Relaxed structures from a DFT study of interstitial Si in Al7BN8 (Cm)

They can include metastable forms and reference structures, such as a clean host or a free molecule. Learned potentials proposed many of the starting structures, and made any amorphous part.

A periodic cell (Al42B6N48Si, charge +3, atomic moments summing to 0.7 μB), relaxed in r2SCAN with forces of up to 0.29 eV/Å left:
97
Lattice="9.7657 0 0.0055 4.8829 -9.1373 0.0027 -0.0177 0 -10.5579" pbc="T T T"
Al 9.881 -9.135 -10.545
Al 5.019 -6.087 -10.546
N 12.924 -6.095 -10.548
N 8 -3.068 -10.542
Al 9.868 -3.079 -10.527
N 3.114 -0.006 -10.485
Al 12.349 -7.695 -9.899
Al 7.37 -7.572 -9.764
N 10.491 -7.581 -9.746
Al 7.342 -4.532 -9.656
Al 7.344 -1.578 -9.698
Al 2.444 -1.542 -9.688
N 5.499 -7.657 -9.63
Al 2.474 -4.642 -9.633
N 10.358 -4.623 -9.592
N 5.462 -4.547 -9.613
N 5.468 -1.548 -9.647
N 10.341 -1.524 -9.607
N 8.259 -7.246 -8.08
N 12.691 -7.829 -8.031
Al 10.8 -7.373 -7.975
Al 4.827 -7.636 -7.906
Al 4.939 -1.617 -7.91
Al 9.713 -1.606 -7.879
Al 4.956 -4.604 -7.842
Al 9.753 -4.532 -7.85
N 7.857 -4.391 -7.784
N 7.803 -1.727 -7.802
N 3.014 -1.602 -7.818
N 3.037 -4.72 -7.718
B 8.783 -8.357 -7.458
N 10.09 -8.962 -7.078
N 5.506 -6.166 -7.014
Al 7.35 -5.989 -6.983
N 5.658 -3.055 -6.985
B 7.294 -3.077 -6.99
N 10.371 -3.04 -6.972
N 0.661 -0.054 -6.985
Al 7.407 -0.136 -7.002
N 10.679 -5.916 -6.892
Al 2.43 -3.134 -6.925
Si 2.355 -0.308 -6.806
B 12.15 -5.651 -6.691
N 12.744 -6.031 -5.354
N 7.823 -3.061 -5.404
Al 4.882 -6.098 -5.266
N 7.965 -6.129 -5.262
N 7.896 -0.003 -5.271
Al 9.829 -6.075 -5.198
Al 4.959 -3.066 -5.232
Al 9.711 -3.055 -5.247
N 3.074 -3.047 -5.214
N 2.939 -0.083 -5.168
Al 0.003 -0.016 -5.18
Al 9.728 -9.136 -5.142
N 5.438 -7.608 -4.35
N 5.472 -4.605 -4.357
Al 7.347 -4.603 -4.356
N 5.462 -1.516 -4.361
Al 7.333 -1.534 -4.354
Al 7.311 -7.567 -4.277
N 10.35 -7.621 -4.35
Al 12.218 -7.628 -4.344
Al 2.455 -4.514 -4.27
N 10.346 -4.537 -4.326
N 10.319 -1.558 -4.328
Al 2.421 -1.643 -4.204
Al 4.928 -7.632 -2.554
Al 4.948 -4.572 -2.568
Al 9.807 -4.579 -2.553
Al 4.941 -1.557 -2.554
N 7.891 -1.423 -2.55
N 12.783 -7.748 -2.531
Al 9.831 -7.602 -2.55
N 7.915 -7.493 -2.492
N 7.899 -4.706 -2.537
N 3.033 -4.436 -2.488
Al 9.798 -1.529 -2.54
N 3.028 -1.688 -2.439
B 7.335 -0.061 -1.763
N 5.691 -0.019 -1.751
N 5.704 -6.1 -1.742
B 7.334 -6.073 -1.73
N 10.424 -6.083 -1.717
Al 12.26 -6.084 -1.707
B 2.445 -3.072 -1.677
N 5.534 -3.064 -1.706
Al 7.369 -3.069 -1.708
N 10.577 -3.056 -1.711
N 0.668 -0.012 -1.725
Al 2.503 -0.01 -1.683
N 7.859 -6.053 -0.175
N 7.906 -0.1 -0.237
N 2.963 -3.085 -0.09
Al 9.762 -6.091 -0.009
Al 4.861 -3.067 -0.003
Al 0.028 -0.039 -0.018

A periodic cell (Al42B6N48Si, charge +4), relaxed in r2SCAN with forces of up to 0.24 eV/Å left:
97
Lattice="9.7657 0 0.0055 4.8829 -9.1373 0.0027 -0.0177 0 -10.5579" pbc="T T T"
Al 4.953 -6.13 -10.525
Al 9.793 -3.064 -10.476
Al 4.994 -0.008 -10.543
N 10.38 -7.613 -9.656
Al 12.256 -7.611 -9.658
N 5.462 -4.558 -9.694
Al 7.341 -4.57 -9.684
N 5.461 -1.597 -9.705
Al 7.351 -1.553 -9.677
Al 2.453 -1.537 -9.658
N 5.485 -7.664 -9.647
Al 7.358 -7.742 -9.617
Al 12.202 -4.675 -9.596
N 10.326 -4.621 -9.638
N 10.357 -1.526 -9.647
Al 4.942 -7.609 -7.874
Al 9.84 -7.634 -7.892
Al 4.937 -4.61 -7.905
Al 9.83 -4.571 -7.856
N 7.914 -1.658 -7.858
Al 4.934 -1.504 -7.921
Al 9.852 -1.53 -7.871
N 7.921 -7.762 -7.825
N 12.797 -7.478 -7.819
N 3.034 -4.712 -7.793
N 7.903 -4.433 -7.842
N 3.04 -1.428 -7.817
B 7.428 -3.015 -7.086
N 5.555 -0.018 -7.053
N 5.711 -9.131 -7.039
B 7.335 -9.103 -7.035
Al 12.274 -9.131 -7.026
N 5.535 -6.086 -7.012
Al 7.372 -6.114 -7.035
N 10.588 -6.111 -7.036
B 12.209 -6.127 -7.029
Al 2.539 -3.061 -7.009
N 5.648 -3.054 -6.996
N 10.477 -3.051 -7.013
N 7.929 -2.978 -5.566
N 7.873 -9.093 -5.487
Al 9.763 -9.132 -5.362
N 12.733 -6.101 -5.4
Si 5.1 -3.036 -5.355
Al 5.032 -9.097 -5.294
N 12.932 -9.105 -5.304
Al 4.862 -6.087 -5.308
N 8.017 -6.097 -5.303
Al 9.883 -6.139 -5.306
Al 9.803 -3.016 -5.335
N 3.289 -3.067 -5.131
Al 7.538 -4.494 -4.615
N 5.589 -1.589 -4.513
Al 7.492 -1.482 -4.479
Al 2.503 -1.418 -4.478
N 10.366 -7.683 -4.359
Al 12.266 -7.659 -4.379
Al 7.386 -7.563 -4.385
N 5.516 -7.549 -4.362
Al 12.125 -4.634 -4.43
N 5.517 -4.478 -4.422
N 10.3 -4.549 -4.415
N 10.411 -1.541 -4.372
Al 3.944 -3.149 -3.021
N 7.853 -4.313 -2.79
N 3.366 -1.395 -2.814
Al 5.283 -1.252 -2.691
Al 4.959 -7.675 -2.605
Al 9.837 -7.561 -2.58
Al 6.029 -4.71 -2.61
Al 9.721 -4.564 -2.638
Al 9.84 -1.509 -2.601
N 7.892 -1.271 -2.582
N 12.835 -7.698 -2.533
N 7.929 -7.516 -2.474
N 2.791 -4.41 -2.512
N 5.477 -3.035 -1.876
N 0.715 -0.046 -1.751
N 10.682 -9.001 -1.7
B 12.283 -9.022 -1.705
N 5.817 -6.245 -1.674
Al 12.232 -6.122 -1.708
N 10.374 -6.038 -1.749
N 10.481 -3.081 -1.69
Al 7.435 -2.842 -1.742
Al 2.564 -0.094 -1.748
B 7.285 -6.595 -1.454
B 2.129 -3.443 -1.454
N 2.9 -3.14 -0.171
N 7.905 -0.005 -0.151
N 7.872 -6.199 -0.118
Al 4.84 -3.086 -0.065
Al 9.776 -6.128 -0.006
N 12.878 -6.106 0.003
N 7.956 -3.063 -0.025
N 3.141 -0.072 -0.007
Al 0.03 -0.025 -0.019

A periodic cell (Al42B6N48Si, charge +3, atomic moments summing to 0.5 μB), relaxed in r2SCAN with forces of up to 0.31 eV/Å left:
97
Lattice="9.7657 0 0.0055 4.8829 -9.1373 0.0027 -0.0177 0 -10.5579" pbc="T T T"
Al 4.964 -6.136 -10.535
Al 4.975 -3.084 -10.493
Al 9.759 -3.077 -10.488
N 5.498 -7.677 -9.665
N 10.385 -7.607 -9.676
Al 12.262 -7.61 -9.665
Al 12.193 -4.67 -9.681
N 5.498 -4.596 -9.654
Al 7.368 -4.589 -9.665
N 5.49 -1.556 -9.66
Al 2.471 -1.515 -9.685
Al 7.37 -1.531 -9.66
N 10.368 -1.541 -9.671
Al 7.369 -7.729 -9.633
N 10.303 -4.622 -9.634
Al 4.953 -7.617 -7.889
Al 9.853 -7.626 -7.904
N 3.032 -4.714 -7.852
Al 4.937 -4.617 -7.881
Al 9.835 -4.571 -7.85
N 7.928 -1.651 -7.851
Al 4.942 -1.497 -7.889
Al 9.863 -1.537 -7.881
N 3.046 -1.414 -7.856
N 7.934 -7.757 -7.841
N 12.811 -7.483 -7.831
N 7.912 -4.441 -7.834
B 7.346 -9.115 -7.051
B 7.418 -3.018 -7.064
N 0.841 0 -7.056
N 5.568 0 -7.058
Al 12.288 -9.124 -7.025
N 5.549 -6.106 -7.024
Al 7.388 -6.119 -7.035
N 10.602 -6.108 -7.047
B 12.22 -6.105 -7.047
Al 2.541 -3.062 -7.048
N 5.657 -3.053 -6.983
N 10.479 -3.05 -7.032
N 7.954 -2.988 -5.561
N 7.881 -9.103 -5.495
Al 9.773 -9.129 -5.373
N 12.744 -6.077 -5.414
Al 5.058 -9.111 -5.297
N 12.952 -9.1 -5.306
Al 4.871 -6.09 -5.324
N 8.05 -6.098 -5.312
Al 9.926 -6.12 -5.303
N 3.263 -3.043 -5.283
Si 5.034 -3.049 -5.322
Al 9.83 -3.031 -5.337
Al 7.493 -4.506 -4.63
N 5.604 -1.583 -4.555
N 5.55 -4.505 -4.499
Al 2.555 -1.474 -4.49
Al 7.498 -1.489 -4.501
N 10.379 -7.686 -4.374
N 5.522 -7.553 -4.373
Al 7.394 -7.56 -4.405
Al 12.278 -7.642 -4.391
Al 2.46 -4.549 -4.408
N 10.352 -4.544 -4.406
N 10.443 -1.548 -4.38
N 7.783 -4.342 -2.794
N 3.37 -1.315 -2.808
Al 5.288 -1.302 -2.767
Al 5.876 -4.652 -2.668
Al 9.658 -4.601 -2.668
Al 4.947 -7.665 -2.617
Al 9.833 -7.594 -2.603
Al 9.85 -1.529 -2.617
N 7.894 -1.29 -2.595
N 12.824 -7.703 -2.538
N 7.917 -7.48 -2.497
N 2.846 -4.444 -2.539
Al 3.633 -2.916 -2.041
N 10.343 -6.073 -1.778
N 5.48 -3 -1.797
N 0.703 -0.043 -1.765
Al 2.546 -0.021 -1.764
N 10.679 -9.044 -1.734
B 12.278 -9.035 -1.733
N 5.791 -6.21 -1.698
Al 12.212 -6.102 -1.713
N 10.376 -3.126 -1.704
Al 7.445 -2.865 -1.74
B 7.271 -6.529 -1.498
B 11.686 -3.791 -1.354
N 3.002 -3.093 -0.208
N 7.905 -0.009 -0.158
N 7.866 -6.184 -0.138
Al 9.773 -6.125 -0.031
N 12.901 -6.129 -0.008
N 7.921 -3.059 -0.001
Al 0.029 -0.032 -0.036
N 3.152 -0.049 -0.033
Al 5.027 -0.006 -0.01

A periodic cell (Al42B6N48Si, charge +4), relaxed in r2SCAN with forces of up to 0.22 eV/Å left:
97
Lattice="9.7657 0 0.0055 4.8829 -9.1373 0.0027 -0.0177 0 -10.5579" pbc="T T T"
Al 4.963 -6.102 -10.546
Al 9.669 -6.092 -10.49
N 12.832 -6.136 -10.489
N 7.988 -3.107 -10.545
Al 9.858 -3.093 -10.521
N 3.093 -0.029 -10.533
Al 12.382 -7.754 -9.833
Al 7.271 -7.651 -9.774
N 5.428 -7.678 -9.661
Al 7.31 -4.563 -9.652
N 5.463 -1.58 -9.651
Al 7.337 -1.63 -9.693
Al 2.436 -1.548 -9.697
Al 2.46 -4.622 -9.613
N 5.426 -4.566 -9.617
N 10.351 -4.638 -9.566
N 10.332 -1.532 -9.617
N 10.191 -7.649 -9.35
B 9.355 -8.181 -8.178
N 12.788 -7.903 -8.025
N 7.974 -7.807 -7.909
Al 4.867 -7.644 -7.903
Al 4.958 -1.613 -7.906
Al 9.743 -1.58 -7.875
Al 4.967 -4.598 -7.831
N 7.869 -4.484 -7.796
Al 9.76 -4.489 -7.829
N 7.837 -1.794 -7.82
N 3.05 -1.473 -7.833
Al 11.154 -7.268 -7.714
N 3.047 -4.645 -7.694
N 10.233 -8.93 -7.15
N 5.515 -6.168 -7.019
Al 7.365 -6.088 -6.987
N 5.677 -3.055 -6.985
B 7.307 -3.107 -6.979
N 10.388 -3.007 -6.963
Al 7.408 -0.23 -7.009
Si 2.408 -0.072 -6.967
N 0.676 -0.026 -7.011
Al 2.449 -3.009 -6.929
N 10.707 -5.813 -6.817
B 12.177 -5.488 -6.604
N 7.834 -3.058 -5.406
N 7.848 -9.132 -5.31
N 12.787 -9.13 -5.285
Al 4.897 -6.077 -5.262
N 7.973 -6.117 -5.267
N 12.763 -5.982 -5.327
Al 9.737 -9.079 -5.231
Al 9.824 -6.04 -5.151
N 3.083 -3.019 -5.216
Al 4.965 -3.047 -5.23
Al 9.727 -3.037 -5.234
Al 0.021 0 -5.213
N 5.438 -7.596 -4.356
N 5.48 -4.585 -4.351
Al 7.351 -4.598 -4.355
N 5.454 -1.467 -4.396
Al 7.331 -1.516 -4.358
Al 7.314 -7.559 -4.301
N 10.361 -7.599 -4.349
Al 12.231 -7.619 -4.339
N 10.342 -4.515 -4.274
Al 2.441 -1.564 -4.283
N 10.335 -1.528 -4.342
Al 2.452 -4.462 -4.235
Al 4.915 -7.64 -2.565
Al 9.805 -7.609 -2.553
Al 4.937 -4.574 -2.569
Al 4.925 -1.551 -2.587
Al 9.801 -1.538 -2.562
N 12.768 -7.753 -2.516
N 7.89 -7.497 -2.502
N 7.884 -4.735 -2.516
Al 9.792 -4.601 -2.506
N 3.016 -4.45 -2.454
N 3.014 -1.68 -2.487
N 7.881 -1.426 -2.548
B 7.318 -0.067 -1.771
N 5.672 -6.108 -1.733
B 7.302 -6.096 -1.731
Al 12.229 -6.104 -1.681
B 2.425 -3.077 -1.685
N 5.518 -3.055 -1.721
Al 7.354 -3.08 -1.713
N 10.564 -3.063 -1.702
N 0.641 -0.02 -1.728
Al 2.475 -0.026 -1.721
N 5.676 -0.007 -1.734
N 10.388 -6.131 -1.625
N 7.842 -0.119 -0.225
N 7.818 -6.107 -0.112
N 2.952 -3.089 -0.093
Al 4.846 -3.087 -0.02
Al 4.967 -0.087 -0.019
Al 9.756 -0.068 -0.029

A periodic cell (Al42B6N48Si, charge +4), relaxed in r2SCAN with forces of up to 0.37 eV/Å left:
97
Lattice="9.7657 0 0.0055 4.8829 -9.1373 0.0027 -0.0177 0 -10.5579" pbc="T T T"
Al 4.959 -6.14 -10.536
Al 4.995 -3.09 -10.499
Al 9.74 -3.063 -10.447
N 5.491 -7.672 -9.662
N 10.385 -7.608 -9.674
Al 12.261 -7.611 -9.664
N 5.479 -4.599 -9.651
Al 7.355 -4.596 -9.663
N 10.342 -4.615 -9.658
N 5.477 -1.563 -9.665
Al 2.455 -1.51 -9.677
Al 7.363 -1.529 -9.659
N 10.359 -1.532 -9.663
Al 7.364 -7.735 -9.627
Al 12.217 -4.692 -9.608
Al 4.953 -7.617 -7.882
Al 9.85 -7.631 -7.903
Al 4.946 -4.616 -7.865
Al 9.84 -4.573 -7.859
N 7.923 -1.652 -7.855
Al 4.94 -1.5 -7.885
Al 9.856 -1.531 -7.872
N 3.046 -1.423 -7.857
N 7.933 -7.765 -7.84
N 12.809 -7.476 -7.831
N 3.044 -4.711 -7.825
N 7.916 -4.445 -7.844
N 10.605 -6.109 -7.052
B 7.416 -3.015 -7.071
N 0.842 -0.001 -7.053
N 5.569 -0.001 -7.058
B 7.345 -9.114 -7.045
Al 12.288 -9.124 -7.026
N 5.553 -6.108 -7.018
Al 7.39 -6.126 -7.037
B 12.22 -6.117 -7.035
Al 2.54 -3.055 -7.038
N 5.655 -3.055 -6.978
N 10.478 -3.052 -7.037
N 7.953 -2.986 -5.572
N 7.883 -9.109 -5.492
Al 9.774 -9.129 -5.372
N 12.744 -6.081 -5.403
Al 5.064 -9.11 -5.297
N 12.959 -9.103 -5.31
Al 4.875 -6.095 -5.319
N 8.051 -6.101 -5.314
Al 9.921 -6.126 -5.312
N 3.26 -3.051 -5.266
Si 5.036 -3.051 -5.315
Al 9.824 -3.028 -5.344
Al 7.501 -4.505 -4.647
N 5.606 -1.584 -4.557
N 5.55 -4.508 -4.484
Al 2.558 -1.474 -4.482
Al 7.495 -1.489 -4.514
N 10.38 -7.683 -4.369
Al 12.28 -7.651 -4.398
N 5.53 -7.556 -4.37
Al 7.4 -7.564 -4.407
Al 2.435 -4.554 -4.425
N 10.341 -4.546 -4.416
N 10.444 -1.555 -4.372
N 7.804 -4.335 -2.805
N 3.386 -1.334 -2.799
Al 5.311 -1.281 -2.772
Al 5.941 -4.675 -2.671
Al 9.654 -4.614 -2.689
Al 4.963 -7.669 -2.619
Al 9.838 -7.583 -2.597
Al 9.821 -1.501 -2.629
N 7.883 -1.288 -2.595
N 12.837 -7.709 -2.547
N 7.925 -7.483 -2.489
N 2.732 -4.396 -2.496
Al 3.724 -2.951 -2.102
N 10.362 -6.051 -1.764
N 5.507 -3.02 -1.795
N 0.708 -0.05 -1.762
Al 2.555 -0.034 -1.762
N 10.682 -9.032 -1.726
B 12.276 -9.036 -1.724
N 5.798 -6.216 -1.692
Al 12.219 -6.149 -1.726
N 10.346 -3.12 -1.687
Al 7.458 -2.866 -1.741
B 7.277 -6.546 -1.484
B 11.668 -3.6 -1.455
N 2.909 -3.125 -0.283
N 7.905 -0.007 -0.159
N 7.87 -6.187 -0.131
Al 9.773 -6.129 -0.021
N 12.883 -6.109 -0.019
N 7.915 -3.064 0.001
N 3.148 -0.059 -0.029
Al 0.028 -0.026 -0.033
Al 5.021 -0.005 -0.005

A periodic cell (Al42B6N48Si), relaxed in r2SCAN with forces of up to 0.26 eV/Å left:
97
Lattice="9.7657 0 0.0055 4.8829 -9.1373 0.0027 -0.0177 0 -10.5579" pbc="T T T"
Al 9.703 -6.158 -10.48
N 12.88 -6.107 -10.527
Al 4.842 -3.086 -10.536
N 7.995 -3.095 -10.513
Al 9.872 -3.107 -10.495
Al 4.999 -0.034 -10.544
Al 7.262 -7.72 -9.909
N 5.395 -7.686 -9.727
N 10.483 -7.654 -9.702
Al 12.337 -7.69 -9.748
Al 2.466 -1.531 -9.671
Al 12.217 -4.661 -9.595
N 5.471 -4.582 -9.627
Al 7.357 -4.593 -9.619
N 10.344 -4.645 -9.582
N 5.462 -1.58 -9.63
Al 7.339 -1.599 -9.648
N 10.348 -1.533 -9.614
B 7.903 -7.779 -8.026
N 12.795 -7.761 -7.954
N 8.659 -6.585 -8
Al 4.889 -7.664 -7.921
Al 10.367 -7.463 -7.869
Al 9.737 -1.628 -7.855
Al 4.954 -1.515 -7.856
Al 9.672 -4.72 -7.835
Al 4.986 -4.59 -7.845
N 7.842 -1.673 -7.789
N 3.032 -1.522 -7.809
N 3.082 -4.703 -7.726
N 7.783 -4.251 -7.748
N 10.374 -9.103 -6.979
N 5.567 -6.16 -7.016
Al 2.436 -3.101 -6.957
N 10.361 -3.126 -6.998
N 5.642 -3.028 -6.984
B 7.277 -2.993 -7.011
N 0.661 -0.08 -6.98
Al 7.378 -0.066 -6.977
Al 7.392 -5.851 -6.889
Si 2.428 -0.073 -6.903
N 10.789 -5.956 -6.849
B 12.234 -5.745 -6.735
N 7.835 -3.04 -5.36
Al 4.922 -6.116 -5.269
N 12.81 -6.051 -5.328
Al 9.728 -3.079 -5.267
N 7.996 -6.082 -5.186
Al 9.874 -6.091 -5.202
N 3.089 -3.071 -5.235
Al 4.97 -3.056 -5.241
N 2.995 -0.074 -5.193
Al 0.04 -0.035 -5.208
Al 4.904 -0.003 -5.226
N 7.953 -0.011 -5.226
N 5.483 -7.625 -4.355
N 5.488 -4.601 -4.353
Al 7.36 -7.587 -4.313
N 10.374 -7.632 -4.326
Al 12.247 -7.642 -4.341
Al 7.363 -4.573 -4.313
N 10.364 -4.551 -4.301
Al 2.475 -4.532 -4.29
Al 2.453 -1.634 -4.283
N 10.346 -1.581 -4.34
N 5.473 -1.524 -4.337
Al 7.345 -1.518 -4.338
Al 4.934 -7.652 -2.571
Al 4.938 -4.585 -2.571
Al 4.938 -1.578 -2.56
Al 9.807 -1.567 -2.563
N 12.791 -7.757 -2.512
Al 9.827 -7.625 -2.544
N 7.908 -7.521 -2.513
N 7.904 -4.708 -2.506
Al 9.814 -4.612 -2.527
N 3.025 -4.473 -2.483
N 3.022 -1.746 -2.499
N 7.899 -1.446 -2.52
N 5.686 -6.114 -1.757
Al 2.492 -0.073 -1.773
B 7.33 -6.097 -1.723
N 10.397 -6.119 -1.669
Al 12.234 -6.12 -1.675
B 2.443 -3.095 -1.682
N 5.527 -3.082 -1.694
Al 7.367 -3.082 -1.674
N 10.572 -3.079 -1.696
B 7.324 -0.075 -1.728
N 0.654 -0.045 -1.748
N 5.694 -0.043 -1.75
N 7.822 -6.115 -0.202
N 7.865 -0.106 -0.202
N 2.962 -3.106 -0.085
N 3.148 -0.103 -0.087
Al 4.987 -6.1 -0.002
Al 9.737 -0.079 -0.036

A periodic cell (Al42B6N48Si, atomic moments summing to 1 μB), relaxed in r2SCAN with forces of up to 0.39 eV/Å left:
97
Lattice="9.7657 0 0.0055 4.8829 -9.1373 0.0027 -0.0177 0 -10.5579" pbc="T T T"
Al 4.997 -6.091 -10.548
Al 9.716 -6.138 -10.522
N 12.899 -6.103 -10.523
Al 4.864 -3.084 -10.536
N 7.999 -3.079 -10.512
Al 9.871 -3.084 -10.509
N 3.124 -0.009 -10.541
Al 5.009 -0.021 -10.531
Al 9.757 -0.036 -10.542
Al 7.347 -7.558 -9.834
N 10.466 -7.636 -9.68
Al 12.312 -7.62 -9.659
Al 2.479 -1.525 -9.653
N 5.48 -7.65 -9.642
N 5.5 -4.574 -9.617
Al 7.392 -4.6 -9.607
N 10.339 -4.632 -9.606
Al 12.223 -4.642 -9.617
N 5.466 -1.572 -9.63
Al 7.346 -1.583 -9.644
N 10.363 -1.528 -9.602
N 8.273 -6.641 -8.404
Al 10.023 -7.559 -7.898
Al 4.939 -4.585 -7.851
Al 9.733 -1.632 -7.851
B 7.915 -7.869 -7.755
Al 4.959 -7.627 -7.846
N 12.8 -7.513 -7.78
N 3.04 -4.76 -7.783
Al 9.755 -4.627 -7.838
N 3.037 -1.609 -7.801
N 7.852 -1.618 -7.793
Al 4.968 -1.537 -7.847
N 7.86 -4.232 -7.733
N 5.536 -6.101 -6.985
N 10.651 -6.08 -6.963
B 12.242 -6.096 -6.962
Al 7.353 -5.857 -6.968
N 10.39 -3.104 -6.973
N 5.662 -3.043 -6.985
B 7.305 -2.984 -6.993
N 0.623 -0.114 -6.954
N 5.532 -0.006 -6.975
Al 7.383 -0.003 -6.95
Al 2.459 -3.19 -6.949
Si 2.394 -0.192 -6.907
N 12.761 -6.124 -5.361
N 7.844 -3.027 -5.362
Al 4.879 -6.12 -5.261
N 8.009 -6.09 -5.264
Al 9.89 -6.113 -5.242
N 3.103 -3.096 -5.226
Al 4.982 -3.067 -5.238
Al 9.737 -3.078 -5.25
Al 0.037 -0.051 -5.176
N 2.988 -0.114 -5.22
Al 4.903 -0.027 -5.235
N 7.957 -0.021 -5.202
N 5.49 -7.629 -4.357
Al 7.369 -7.596 -4.36
N 5.488 -4.615 -4.354
Al 7.368 -4.589 -4.36
N 10.364 -7.652 -4.334
Al 12.24 -7.658 -4.327
Al 2.483 -4.587 -4.334
N 10.372 -4.572 -4.332
Al 2.468 -1.656 -4.26
N 10.357 -1.591 -4.309
N 5.476 -1.534 -4.322
Al 7.347 -1.519 -4.318
Al 4.949 -7.648 -2.57
Al 9.826 -7.623 -2.557
N 7.913 -4.688 -2.557
Al 4.939 -4.579 -2.576
Al 9.828 -4.608 -2.557
N 12.799 -7.767 -2.497
N 7.913 -7.517 -2.547
N 3.028 -4.475 -2.501
N 3.032 -1.712 -2.462
Al 4.949 -1.568 -2.546
Al 9.818 -1.548 -2.534
N 7.909 -1.421 -2.486
N 5.685 -6.107 -1.761
B 7.337 -6.069 -1.775
N 10.418 -6.115 -1.692
Al 12.256 -6.12 -1.677
B 2.451 -3.083 -1.68
N 5.537 -3.081 -1.695
Al 7.377 -3.081 -1.679
N 10.581 -3.076 -1.702
N 0.664 -0.025 -1.708
Al 2.504 -0.028 -1.718
N 5.704 -0.028 -1.73
B 7.34 -0.037 -1.701
N 7.841 -6.06 -0.305
N 2.976 -3.088 -0.096
N 7.889 -0.045 -0.118

A periodic cell (Al42B6N48Si, charge -2), relaxed in r2SCAN with forces of up to 0.39 eV/Å left:
97
Lattice="9.7657 0 0.0055 4.8829 -9.1373 0.0027 -0.0177 0 -10.5579" pbc="T T T"
N 12.87 -6.157 -10.511
Al 9.651 -0.066 -10.479
Al 7.356 -4.595 -9.826
N 5.457 -4.593 -9.688
N 10.368 -4.617 -9.686
Al 12.228 -4.639 -9.682
N 10.487 -1.571 -9.723
Al 2.548 -1.525 -9.709
N 5.44 -1.549 -9.694
N 5.468 -7.675 -9.635
Al 7.345 -7.687 -9.647
Al 12.28 -7.717 -9.561
N 10.375 -7.617 -9.637
Al 7.385 -1.596 -9.623
N 8.388 -0.566 -8.395
N 7.947 -4.838 -8.061
Al 9.943 -1.411 -7.954
Al 4.774 -7.762 -7.881
Al 9.87 -7.654 -7.858
Al 4.79 -4.721 -7.928
Al 9.821 -4.603 -7.909
Al 4.886 -1.529 -7.915
N 7.942 -7.83 -7.809
N 2.916 -4.666 -7.837
N 2.995 -1.409 -7.826
N 12.682 -7.332 -7.701
Si 7.159 -3.223 -7.705
N 5.385 -3.164 -7.101
N 5.794 -9.125 -6.973
B 7.358 -9.135 -7.019
N 5.478 -6.183 -7.045
Al 7.324 -6.239 -7.031
N 10.534 -6.08 -7.007
B 12.16 -6.068 -7.015
Al 2.449 -3.032 -7.009
N 10.304 -3.018 -7.015
N 5.548 -0.058 -7.017
Al 7.418 -0.108 -6.904
B 7.625 -2.441 -6.12
N 7.907 -9.127 -5.388
N 12.745 -6.013 -5.383
Al 4.869 -6.101 -5.311
N 7.992 -6.085 -5.299
Al 9.869 -6.077 -5.278
Al 4.953 -3.053 -5.281
N 3.071 -3.027 -5.262
Al 4.898 -0.001 -5.301
Al 5.056 -9.095 -5.248
N 12.977 -8.968 -5.18
Al 9.871 -3.031 -5.193
N 8.034 -3.035 -4.845
Al 7.4 -7.587 -4.378
N 10.376 -7.621 -4.385
Al 12.26 -7.535 -4.366
N 5.496 -4.588 -4.386
Al 2.506 -4.529 -4.35
Al 2.527 -1.518 -4.361
N 5.475 -1.501 -4.373
N 5.541 -7.553 -4.346
Al 7.37 -4.662 -4.302
N 10.41 -4.573 -4.344
N 10.436 -1.494 -4.337
Al 7.383 -1.341 -4.344
N 12.805 -7.684 -2.554
Al 4.945 -7.634 -2.583
Al 9.835 -7.611 -2.605
N 7.926 -7.516 -2.55
Al 4.967 -4.575 -2.593
Al 9.833 -4.603 -2.582
Al 4.95 -1.536 -2.593
Al 9.828 -1.486 -2.577
N 7.918 -4.766 -2.506
N 3.054 -4.45 -2.518
N 3.044 -1.659 -2.521
N 7.909 -1.316 -2.53
N 10.562 -9.132 -1.791
N 5.703 -6.107 -1.75
N 5.564 -3.054 -1.756
N 10.602 -3.058 -1.787
Al 7.406 -3.017 -1.795
N 5.525 -9.132 -1.684
B 12.226 -9.134 -1.741
B 7.356 -6.135 -1.73
N 10.43 -6.108 -1.725
Al 12.272 -6.112 -1.684
B 2.472 -3.064 -1.747
Al 2.482 -0.008 -1.704
N 7.795 -0.009 -0.273
N 7.867 -6.167 -0.196
N 3.011 -3.096 -0.167
N 8.071 -3.069 -0.104
Al 9.92 -9.135 -0.022
Al 4.99 -6.159 0.001
Al 9.77 -6.137 -0.007
Al 4.897 -3.07 -0.035
Al 9.928 -3.07 -0.032
N 3.159 -0.005 -0.005
